First-principles data

VO₂ [I4/m] was studied in r2SCAN+U, where its mean electron mass equals 3.80 m_e.

Within r2SCAN+U, Ti₁₁O₁₄ [P1̄] is found to have a mean electron mass of 1.00 m_e.

Within r2SCAN+rVV10, Cs₃Ce₂YS₆ [C2/m] is found to have a mean electron mass of 0.63 m_e.

GaCrF₆ [R3̄] was studied in r2SCAN+U, where its mean electron mass equals 2.30 m_e.

BiNiIO6 [P-31c] was studied in DFT-r2SCAN, where its mean electron mass equals 0.91 m_e.

BaCuBe₂F₈ [C2/m] was studied in DFT-r2SCAN, where its mean electron mass equals 38.00 m_e.

CCl4 [P21/c] was studied in r2SCAN+rVV10, where its mean electron mass equals 6.40 m_e.

Ba4SrHf5O15 [R-3m] was studied in DFT-r2SCAN, where its mean electron mass equals 0.52 m_e.

Mg2NF [I41/amd] was studied in DFT-r2SCAN, where its mean electron mass equals 0.32 m_e.

C₄H₄N₂NiO₁₀V₄ [Cmcm] was studied in r2SCAN+rVV10, where its mean electron mass equals 4.50 m_e.

Ba4Lu6O13 [Iba2] was studied in DFT-r2SCAN, where its mean electron mass equals 0.52 m_e.

Within DFT-r2SCAN, CsBC₂F₈ [P2₁/m] is found to have a mean electron mass of 1.10 m_e.

Within r2SCAN+rVV10, MnH2S2 [C2/m] is found to have a mean electron mass of 1.20 m_e.

Ag3PuCl6 [R-3] was studied in r2SCAN+rVV10, where its mean electron mass equals 30.00 m_e.

Within DFT-r2SCAN, Sr₃CdTa₂O₉ [C2] is found to have a mean electron mass of 2.30 m_e.

MgGaTiO₄ [P4₁22] was studied in r2SCAN+U, where its mean electron mass equals 4.80 m_e.